Simulation summary

formula & space group & case & method & computed E$_g$ (direct) [eV] & experiment \\
\hline
CdZnO2 & P3m1 & (11-20) surface, 5.2 Å film & PBEsol+D3(BJ) & 1.112 & - \\
Ga$_2$AlAs$_3$ & Imm2 & (010) surface plane, thickness t = 12.2 Å & optB88-vdW & 1.219 & - \\
tetragonal HfO$_2$ & - & - & HSE06@PBE & 6.481 & HfO2 (phase not stated): smallest direct gap = 5.9 eV \\
B1 MgO & - & (110) surface plane, thickness t = 7.4 Å & GGA-PBEsol & 1.924 & bulk MgO (rock-salt, Fm-3m): band gap = 7.8 eV (approximate) \\